First-principles data

| Crystal | Symmetry | Case | Method | Remark | Result |
|---|---|---|---|---|---|
| La2Ni4AuSb3 | P-4m2 | neutral La vacancy, 30-atom cell, from the pure elements | vdW-DF2 | doubtful: it includes the strain energy of another functional's geometry | formation energy 2.73 eV |
| Pb2RuBiO6 | P21/c | (001) surface, 12.5 Å film | GGA-PBEsol | not the ground state | WF 4.19 eV |